Simulation summary

With HSE06, on the structure from r²SCAN, we obtain for orthorhombic nickel tantalate (space group #60) an optical permittivity ε_opt of 4.85.